crystal	space group	system	theory	remark	result
Y2Sc2Se3S	Pm, No. 6	-1% biaxial strain in the (001) plane	DFT-LDA	-	cell volume per atom 20 Å³/atom
SrAu2Ga	R-3m, No. 166	-	SevenNet-0 (machine-learned potential)	-	formation energy per atom -0.6 eV per atom
La3AlO	Pm-3m, No. 221	-	r²SCAN	without LO-TO splitting	highest optical phonon frequency at Γ 351 cm-1
ordered BCl1.5I1.5	Pm, No. 6	-	PET-OMat-S+D3(BJ) (machine-learned potential)	-	Voigt–Reuss–Hill shear modulus 2.28 GPa; modulus of elasticity (Hill average) 6.02 GPa; Hill-averaged Poisson ratio 0.322
TiAuGa	F-43m, No. 216	-1.2% biaxial strain in the (001) plane	PBEsol on HSE06 bands + SOC	-	isotropic average of the electron mobility at room temperature 238.8 cm2/V·s; μn (∥ strain plane, avg., 300 K) 228.4 cm2/V·s; mobility of electrons along the normal to the strained plane at room temperature 259.6 cm2/V·s; 300 K hole mobility μp, avg. over crystal directions 55.18 cm2/V·s; hole mobility at room temperature averaged over directions in the strained plane 58.22 cm2/V·s; hole mobility μh normal to the plane of strain at room temperature 49.09 cm2/V·s
Ta3HfC4	Pmmm, No. 47	on the lattice of Ta3TiC4	r²SCAN	-	average distance from each atom to its closest neighbor 2.203 Å; mean Hf-site bond distance (CN = 6) 2.231 Å
Mg2Hg5Te7	R3m, No. 160	-	r²SCAN	-	cell volume per atom 35 Å³/atom
TiVWSi6	Fmm2, No. 42	-	GGA-PBEsol	-	bulk modulus B0 187 GPa